Calculated properties

Compound & Space group & System & Method & Result \\
\hline
Sn$_3$Ge$_2$Si$_7$ & Cm, monoclinic & under uniaxial strain of +1.2% in the [001] direction & r2SCAN & first-shell Sn bond distance (max.) 2.761 Å; mean lateral strain ε$_{lat}$ -0.343 % \\
Pb$_2$CSn & Ama2, orthorhombic & biaxially strained by +1.5% in the (001) plane & r2SCAN & first-shell Sn bond distance (max.) 2.144 Å; lattice strain Δd/d$_0$ of the (001) planes -0.461 % \\
AuCu$_3$Sn$_4$ & C2/m, monoclinic & biaxially strained by -2.4% in the (100) plane & r2SCAN & first-shell Sn bond distance (max.) 2.783 Å; lattice strain Δd/d$_0$ of the (100) planes 1.832 % \\
ordered PbSnS$_{1.5}$Te$_{0.5}$ & Pmm2, orthorhombic & under uniaxial strain of -2.4% in the [100] direction & r2SCAN & first-shell Sn bond distance (max.) 3.318 Å; mean lateral strain ε$_{lat}$ 0.865 % \\
ordered CdSnP$_{0.5}$Sb$_{1.5}$ & C2, monoclinic & biaxially strained by -2.4% in the (001) plane & r2SCAN & first-shell Sn bond distance (max.) 2.834 Å; lattice strain Δd/d$_0$ of the (001) planes 2.312 % \\
CdZnSnO$_4$ & Pmma, orthorhombic & under uniaxial strain of -2% in the [001] direction & r2SCAN & first-shell Sn bond distance (max.) 2.147 Å; mean lateral strain ε$_{lat}$ 0.717 % \\
SnPb$_7$Se$_4$Te$_4$ & Pm, monoclinic & biaxially strained by -1.6% in the (010) plane & r2SCAN+rVV10 & first-shell Sn bond distance (max.) 3.223 Å; lattice strain Δd/d$_0$ of the (010) planes 1.131 % \\
ordered Sn$_{0.6}$Ge$_{0.4}$ & Imm2, orthorhombic & under uniaxial strain of -1.5% in the [001] direction & r2SCAN & first-shell Sn bond distance (max.) 2.823 Å; mean lateral strain ε$_{lat}$ 0.459 % \\